tetragonal Co-Fe-Ga compound Co<sub>2</sub>FeGa [P4/mmm]; DFT-r2SCAN; G: 104 GPa; Young's modulus of elasticity: 264 GPa; Poisson's ratio: 0.26; density: 8.68 g/cm3; bulk modulus −V(∂P/∂V): 185 GPa; universal anisotropy index A^U: 0.51
orthorhombic Y-Sc-Pt compound YSc<sub>3</sub>Pt<sub>2</sub> [Pmc2<sub>1</sub>]; DFT-r2SCAN; G: 27.2 GPa; Young's modulus of elasticity: 74.3 GPa; Poisson's ratio: 0.37; density: 7.92 g/cm3; bulk modulus −V(∂P/∂V): 92.9 GPa; universal anisotropy index A^U: 0.27
hexagonal ordered W<sub>0.25</sub>Mo<sub>0.75</sub>TeS [P-6m2]; r²SCAN+rVV10; G: 33.4 GPa; Young's modulus of elasticity: 81.9 GPa; Poisson's ratio: 0.23; density: 7.14 g/cm3; bulk modulus −V(∂P/∂V): 38.7 GPa; universal anisotropy index A^U: 3.1
LaAu6Al4 [P-6m2]; DFT-r2SCAN; G: 39.4 GPa; Young's modulus of elasticity: 107 GPa; Poisson's ratio: 0.35; density: 11.7 g/cm3; bulk modulus −V(∂P/∂V): 121 GPa; universal anisotropy index A^U: 0.08
inverse Heusler RhFe<sub>2</sub>Si; DFT-r2SCAN; G: 77.2 GPa; Young's modulus of elasticity: 208 GPa; Poisson's ratio: 0.35; density: 8.39 g/cm3; bulk modulus −V(∂P/∂V): 224 GPa; universal anisotropy index A^U: 1.6
orthorhombic barium scandium aluminum telluride (Ba<sub>2</sub>ScAlTe<sub>5</sub>) [Cmc2<sub>1</sub>]; r²SCAN+rVV10; G: 17.4 GPa; Young's modulus of elasticity: 44.6 GPa; Poisson's ratio: 0.28; density: 5.29 g/cm3; bulk modulus −V(∂P/∂V): 32.8 GPa; universal anisotropy index A^U: 1.1
rhombohedral Ca-Ir-Cu compound Ca<sub>2</sub>IrCu<sub>3</sub> [R-3m]; DFT-r2SCAN; G: 41.5 GPa; Young's modulus of elasticity: 109 GPa; Poisson's ratio: 0.32; density: 7.65 g/cm3; bulk modulus −V(∂P/∂V): 99.2 GPa; universal anisotropy index A^U: 0.32
triclinic CH<sub>6</sub>CaN<sub>2</sub>O<sub>10</sub>Re<sub>2</sub> [P-1]; r²SCAN+rVV10; G: 9.6 GPa; Young's modulus of elasticity: 25.2 GPa; Poisson's ratio: 0.31; density: 3.98 g/cm3; bulk modulus −V(∂P/∂V): 13.8 GPa; universal anisotropy index A^U: 8.2